Calculations on a sulfur-on-oxygen substitution (S_O) (next to 4 Y) in Y6TaO12 in #148 (4.17% S doping) with r²SCAN (remark: doubtful: a label or description may not fit the structure that was computed) yield a ⟨d⟩ from the doped site to its 4 NNs of 2.390 Å.
With r²SCAN, we obtain for a bismuth-on-silicon substitution (Bi_Si) in SiWO5 in #15 (1 out of 4) a ⟨d⟩ from the doped site to its 4 NNs of 2.208 Å and a volumetric strain based on volume per atom of -2.290 %.
Calculations on a thallium-on-tin substitution (Tl_Sn) in SnGaF5 in #15 (1 out of 4) with PBEsol yield a ⟨d⟩ from the doped site to its 4 NNs of 2.623 Å and a volumetric strain based on volume per atom of 0.158 %.
With r²SCAN, we obtain for a B atom occupying a Cu lattice site (site 1 of 2) in Cu$_{3}$Nb$_{2}$O$_{8}$ in #2 (1 in every 6 substituted) (remark: not the ground state; doubtful: a label or description may not fit the structure that was computed) a ⟨d⟩ from the doped site to its 4 NNs of 1.742 Å.
With PBEsol, we obtain for a gold-on-nickel substitution (Au_Ni) (4-fold site) in NiTeO2 in #1 (1 out of 8) a ⟨d⟩ from the doped site to its 4 NNs of 2.698 Å and a volumetric strain based on volume per atom of 10.83 %.
With r²SCAN, we obtain for Ir substituting for Be in BeTe in F-43m (1 in 27) (remark: doubtful) a ⟨d⟩ from the doped site to its 4 NNs of 2.591 Å and a volumetric strain based on volume per atom of 0.881 %.
Calculations on Zr substituting for Mo in wolframite-type MgMoO4 in P2/c (25% Zr) with HSE06 (remark: doubtful: the cells may be in different spin or electronic states, so their differences needn't come from the stated change) yield a ⟨d⟩ from the doped site to its 4 NNs of 2.039 Å.
Calculations on a selenium-on-nitrogen substitution (Se_N) in AgH4WNS4 in #82 (1 out of 4) with r2SCAN+D3(BJ) yield a ⟨d⟩ from the doped site to its 4 NNs of 1.852 Å and a volumetric strain based on volume per atom of 2.750 %.
With r²SCAN, we obtain for a germanium-on-gallium substitution (Ge_Ga) (site 6 of 7) in InGa7P5As3 in #8 (14.3% Ge doping) a ⟨d⟩ from the doped site to its 4 NNs of 2.423 Å and a volumetric strain based on volume per atom of 1.484 %.
Calculations on a bromine-on-tellurium substitution (Br_Te) (site 3 of 3) in Ag3VTe4 in #31 (1 out of 16) with r²SCAN (remark: doubtful: a label or description may not fit the structure that was computed) yield a ⟨d⟩ from the doped site to its 4 NNs of 3.327 Å.
Calculations on V substituting for Cd (next to 4 Te) in Mg2Cd2SeTe3 in R3m (1 in 8) with r²SCAN (remark: doubtful: the run may have ended in a false, metastable or unconverged electronic or spin state) yield a ⟨d⟩ from the doped site to its 4 NNs of 2.718 Å.
Calculations on a rhenium-on-germanium substitution (Re_Ge) in thortveitite-type In2Ge2O7 (1 out of 8) with r²SCAN (remark: doubtful: a label or description may not fit the structure that was computed) yield a ⟨d⟩ from the doped site to its 4 NNs of 1.850 Å.
Calculations on a tin-on-antimony substitution (Sn_Sb) (site 4 of 6) in In5Ga2AsSb6 in #8 (16.7% Sn doping) with r²SCAN (remark: doubtful: the k-mesh, or the interpolation on it, may be too coarse) yield a ⟨d⟩ from the doped site to its 4 NNs of 2.774 Å.
With PBEsol, we obtain for a tellurium-on-magnesium substitution (Te_Mg) in Mg2C in #225 (1 out of 32) (remark: doubtful: the cells may differ in a second way, such as a distortion that only some of them made, so their differences needn't come from the stated change) a ⟨d⟩ from the doped site to its 4 NNs of 2.578 Å.
Calculations on a chlorine-on-carbon substitution (Cl_C) (site 3 of 4) in 8H-SiC (12.5% Cl doping) with r²SCAN yield a ⟨d⟩ from the doped site to its 4 NNs of 2.818 Å and a volumetric strain based on volume per atom of 14.68 %.